| crystal | method | formation enthalpy [eV per atom] |
|---|---|---|
| tetradymite-type Sb₂Te₂Se | rev-vdW-DF2 | -0.2 |